{"formula": "gaseous Te(OH)(OEt)⁺", "case": "doublet, cation of: ethoxo(hydroxo)tellurium", "xc": "ωB97X-D3(BJ)", "shortest center-to-ligand Te-O distance [Å]": 1.853, "largest Te–O separation between centre and ligand [Å]": 1.888, "bond angle ∠(O–Te–O) [deg]": 98}
{"formula": "gas-phase dissociative electron attachment e⁻ + MoMeCl2 → MoMeCl⁻ + Cl", "xc": "r²SCAN-D4//ωB97X-D3(BJ)", "remark": "not checked against measurements", "thermodynamic threshold energy at 0 K [eV]": 2.70}
{"formula": "bare W(110)", "case": "MoOF4 adsorbed on a full inhibitor layer of acetic acid (bound by AcOH → C2H3O2* + ½ H2; 7.4 per nm²), less one molecule per cell,, 1.48 nm² cell, gas at 10 Pa", "xc": "transition-state theory on rev-vdW-DF2//r²SCAN+rVV10", "remark": "not checked against measurements; the inhibitors move aside, over an unknown barrier; with estimated vibrations", "log10 of the equilibrium fractional coverage by the intact molecule at 400 °C, ignoring reactions": -7.3}
{"formula": "the reaction Ni(tmeda)Cl2* + AlI2* → Ni(tmeda)Cl* + AlClI2* on Al/Ni-terminated NiAl(110)", "case": "tmeda: tetramethylethylenediamine", "xc": "r²SCAN+rVV10//rev-vdW-DF2", "remark": "the same calculation in rev-vdW-DF2 missed its lab check; further bonds break past the saddle", "energy barrier measured from the isolated adsorbed reactants [eV]": 0.08}
{"formula": "the aqueous cleavage of the Ge-H bond of GeH3-H by OH⁻", "case": "3 further explicit waters, etchant at 1 mol/L, associative path", "xc": "DLPNO-CCSD(T)/CBS//B3LYP-D4 plus ωB97M-V/SMD solvation", "remark": "this method missed its lab check; the change with temperature is unreliable; rough, as its top isn't a saddle; ωB97M-V's barriers for Ge and SiGe are far above those from measured etch rates", "log10 of the reaction rate per bond in 1/s from the Eyring equation at 80 °C with 1 M etchant": -7.4}
{"formula": "the gas-phase reaction SiMe3(OEt) → SiHMe3 + MeCHO", "xc": "transition-state theory on PBE0-D3(BJ)", "remark": "not checked against measurements", "log10[k∞(200 °C)/s⁻¹]": -19.0, "log10[k∞(300 °C)/s⁻¹]": -13.4, "log10[k∞(400 °C)/s⁻¹]": -9.4}
{"formula": "Si2H6* + I* → SiH3SiH2* + HI* on the Si-terminated (10-11) surface of hexagonal MoSi2", "xc": "harmonic transition-state theory on RPBE//rev-vdW-DF2", "remark": "the surface itself rearranges", "log₁₀(k_1/s⁻¹), forward step, per site with θ = 1 for each adsorbed reactant, T = 200 °C": -4.7, "log₁₀(k_1/s⁻¹), forward step, per site with θ = 1 for each adsorbed reactant, T = 300 °C": -1.8, "log₁₀(k_1/s⁻¹), forward step, per site with θ = 1 for each adsorbed reactant, T = 400 °C": 0.2}
{"formula": "a single Ru adatom on one layer of pseudomorphic Pt on Ir(111)", "xc": "r²SCAN+rVV10", "remark": "not checked against measurements; the added element's arrangement is assumed", "activation energy for adatom hopping along the easiest direction [eV]": 0.150}
{"formula": "missing oxygen atom in the amorphous InGaZnO4 network", "case": "sample #7, 168 atoms", "xc": "HSE06 + transition-state theory with r²SCAN prefactors", "remark": "a learned potential made the glass; not checked against measurements; corrected for the glass's own relaxation", "activation energy for defect diffusion (charge +2, 100–400 °C) [eV]": 1.48, "log10 of the Arrhenius prefactor of the diffusivity in cm²/s for charge +2 between 100 and 400 °C": -0.5}
{"formula": "step H2O* + Br* → HBr* + OH* on Mo3Si(110) with Si termination", "xc": "harmonic transition-state theory on RPBE//rev-vdW-DF2", "log₁₀(k_1/s⁻¹), forward step, per site with θ = 1 for each adsorbed reactant, T = 200 °C": 5.2, "log₁₀(k_1/s⁻¹), forward step, per site with θ = 1 for each adsorbed reactant, T = 300 °C": 6.5, "log₁₀(k_1/s⁻¹), forward step, per site with θ = 1 for each adsorbed reactant, T = 400 °C": 7.4, "log10 k_b (s⁻¹ per site, unit coverages) at 300 °C": 10.2}
{"formula": "Heusler MgNi2In", "sg": "Fm-3m", "case": "after r2SCAN structural relaxation", "xc": "LAK + Boltzmann transport with a constant relaxation time", "remark": "the same calculation in r2SCAN missed its lab check on Hall coefficients for a constant mean free path; the mean Hall coefficient's sign depends on the scattering that is assumed", "weak-field ordinary Hall coefficient at 295 K [×10⁻¹⁰ m³/C]": 0.440}
{"formula": "HfZrO4 (hafnium zirconate)", "sg": "Pc", "case": "Sr-H pair (Sr_{Hf}–H_{i}), polar orthorhombic phase, alternating Hf and Zr (001) layers, charge state -3, C1 symmetry", "xc": "r2SCAN", "hydrogen–zirconium bond distance in the defect center [Å]": 2.009, "total spin magnetic moment [μ_B]": 0}
{"formula": "free-standing (11-20) film of 5 cation layers cut from hexagonal (P-3m1) La2O3", "case": "indexing cell: 3.9 × 3.9 × 6.1 Å, adsorbates: none", "xc": "one-shot HSE06 on r²SCAN+rVV10 orbitals and geometries", "remark": "not checked against measurements", "γ_surf (mean of both faces) [J/m^2]": 1.04, "energy relative to the bulk hexagonal (P-3m1) phase [meV per cation]": 538.4}
{"formula": "acid hydrolysis of the Si–N bond in the silicon nitride cluster model Si(OH)3-NHSiH3 by H3O⁺ in aqueous solution", "case": "3 additional explicit water molecules, 1 M etchant, associative pathway, not the lowest path found", "xc": "PBE0-D3(BJ)/SMD//B3LYP-D4", "remark": "this method missed its lab check; ωB97M-V's Si-N barriers are far below those from measured etch rates", "Gibbs energy of activation at 25 °C taken as the largest increase from the reactants or any preceding minimum [kJ mol⁻¹]": 46.4}
{"formula": "Mn at the Σ13 symmetric tilt grain boundary of fcc Cu with boundary plane (510) and tilt axis [001]", "case": "solute concentration at the boundary of 1 atom/0.98 nm²", "xc": "r2SCAN", "remark": "only its sign was checked against measurements", "Rice-Wang change in work of separation per solute atom, solute left in its as-cleaved position (negative if embrittling) [eV]": 0.42, "ΔW_sep (solute at its as-cleaved surface site) [J/m^2]": 0.07}
{"formula": "the gas-phase dissociative electron attachment e⁻ + Pb(OH)3 → Pb(OH)2 + OH⁻", "xc": "ωB97M-V//ωB97X-D3(BJ)", "remark": "not checked against measurements", "thermodynamic threshold energy at 0 K [eV]": -0.82}